Computed values

Formula  Symmetry  Functional  Remark  Result
BaLa on amorphous HfSiO4  -  r2SCAN  a learned potential made the glass  Φm,vac (separated metal slab) 2.32 eV
Mg2Zn2InNS4  P3m1, No. 156  r2SCAN  -  density 4.02 g/cm^3; signed distance to the hull of all other phases (positive above) 36 meV/atom; cohesion energy 3.58 eV atom⁻¹; density of states at the Fermi level 0.04 per eV per atom